Simulation summary

DFT-r2SCAN run on Pt2Si (platinum silicide) [P-62m], (10-10)-oriented surface, 22.5-Å-thick slab finished: average nearest-neighbor distance = 2.404 Å, z_max − z_min of the slab's atomic positions = 20.91 Å, smallest interatomic separation = 2.300 Å
PBE0@PBE run on MgZnO2 (magnesium zinc oxide) [P4/mmm], (110)-oriented surface, 6.4-Å-thick slab (remark: doubtful: the step to a band edge, which was taken from another method's bands, may not hold here) finished: theoretical energy band gap = 3.53 eV; vs measured: Mg0.5Zn0.5O (alloy): band gap 4.5 eV (film, metastable solid solution)
DFT (LDA) run on WMo3N2 [Pmm2], neutral C interstitial, 24-atom cell finished: maximum displacement of a host atom from its unrelaxed position = 0.171 Å
DFT (LDA) run on (110) face-centered cubic Pd surface, 11.1-Å-thick slab (remark: doubtful: it includes the strain energy of another functional's geometry) finished: E_surf = 2.21 J m-2; vs measured: Pd (fcc, Fm-3m): mean surface energy 2.1 J/m²
WC run on Y2O3 [R-3c], La substituting for Y, 1 in 12 (remark: doubtful: it includes the strain energy of another functional's geometry) finished: ΔE_sub = 0.69 eV
DFT-PBEsol run on AgTaS3 (silver tantalum sulfide) [Cmcm], P substituting for S (4-fold site), substitution level 1/18 finished: average DOS within approximately ±0.4 eV of the Fermi level = 0.150 states/eV per atom
AM05 run on HfNbTi2O8 (hafnium niobium titanium oxide) [P422] (remark: doubtful: it includes the strain energy of another functional's geometry) finished: enthalpy of formation = -3.05 eV atom⁻¹
rVV10 run on YInN2 [I41/amd] (remark: doubtful: it includes the strain energy of another functional's geometry) finished: enthalpy of formation = -0.80 eV atom⁻¹